{"formula": "CdZnAsI", "sg": "R3m", "xc": "PBEsol", "volume [Å³/atom]": 30}
{"formula": "BaMg2Bi2", "sg": "P-3m1", "xc": "PBEsol", "formation energy [eV/atom]": -0.6}